SrZnGaN in #129 by PET-MAD-S 1.6 (machine-learned potential) (remark: without LO-TO splitting) => highest zone-center phonon 736 cm⁻¹
BaNi3 in #166, uniaxial strain ∥ [0001]: +2% by DFT-r2SCAN (remark: without LO-TO splitting) => highest zone-center phonon 266 cm⁻¹